Calculated properties

RPBE ΔSCF on r2SCAN+rVV10 geometries gives a surface Ir atom (bonded to O and 9 Ir, and to O of the adsorbate; 1.1 Å below the adsorbate-free surface's top heavy atom; one of 2 alike) beside intact adsorbed O3 on Ir(111), with a quarter layer of O in fcc hollows (2×2) (coverage 0.98 per nm²) (remark: at best metastable, as a reacted form is lower) an Ir 4f7/2 core-level binding energy relative to E_F (calibrated against one experimental peak) of 60.97 eV and an Ir 4f7/2 binding energy shift relative to the substrate peak of 0.17 eV.